First-principles data

When a Ga atom (bonded to 4 O at 1.79 to 1.88 Å) in amorphous Ga-Zn oxide (Ga:Zn = 2:1) (defect-free, quenched sample 2) is calculated with r²SCAN with semicore states (remark: such values missed their lab check; a learned potential made the glass), the NQCC C_Q for Ga-71 is 20.8 MHz. When a Ga atom (bonded to 4 O; 3.16 Å from the defect) at interstitial H (charge +1; as a hydroxyl; nearest metals In at 2.6 Å, Ga at 2.8 Å, In at 2.8 Å, Ga at 3.0 Å and Ga at 3.0 Å) in amorphous indium-gallium oxide (1:1 In:Ga) is calculated with LAK on r²SCAN geometries (remark: such values missed their lab check; a learned potential made the glass), the NQCC C_Q for Ga-71 is 19.7 MHz.